DFT results

1. clean Si(001)-2×1, reaction NH3(g) → NH2* + H* (dissociative adsorption; NH2 goes to the Si atom and H to the Ge atom) at neighbouring atoms of two dimers in one row (bare Si and bare Ge), 2.36 nm² cell: r²SCAN+rVV10 (remark: not checked against measurements; the adsorbed state is at another site) adsorption energy before reaction (negative if bound) -1.69 eV
2. H/Si(001)-(2×1), reaction BCl3(g) + H* → BCl2* + HCl(g) (exchange with a surface group; the two bonds swap partners) at a surface Si atom, periodic surface cell, 2.36 nm²: RPBE//r²SCAN+rVV10 (remark: not checked against measurements) adsorption energy before reaction (negative if bound) 0.20 eV, reaction energy (from the separated reactants to the separated products) 0.83 eV, reaction energy (from the separated reactants to the adsorbed products, before desorption) 1.02 eV, desorption energy of the gaseous product -0.19 eV
3. α-cristobalite SiO2(101) with 4.9 single silanols per nm², reaction O-WCl4* + AlHMe2 → O-WHCl3* + AlMe2Cl (ligand swap with a co-reactant; following O-H* + WCl5 → O-WCl4* + HCl; the grafted W is bonded to one O and one OH of the surface), 1.63 nm² cell: rev-vdW-DF2//r²SCAN+rVV10 (remark: not checked against measurements) adsorption energy before reaction (negative if bound) -1.54 eV, reaction energy (from the separated reactants to the separated products) -0.63 eV, reaction energy (from the separated reactants to the separated products, at the best site found) -0.63 eV, reaction energy (from the separated reactants to the adsorbed products, before desorption) -1.62 eV, desorption energy of the gaseous product 0.98 eV
4. β-Si3N4(0001) with surface group densities of 6.0 nm⁻² for NH2 and 6.0 nm⁻² for NH, etch step (*N)HfF3 + H2O(g) → *NH + HfF3(OH)(g) (H2O breaking the last Hf-N back bond; once the site has reacted with 2 HF; Hf in place of the reacting Si atom; the site also has a dative bond to *NH2), supercell cross-section 1.50 nm²: RPBE//r²SCAN+rVV10 (remark: not checked against measurements) adsorption energy before reaction (negative if bound) -0.01 eV, reaction energy (from the separated reactants to the separated products) 0.01 eV, reaction energy (from the separated reactants to the adsorbed products, before desorption) -0.31 eV, desorption energy of the gaseous product 0.32 eV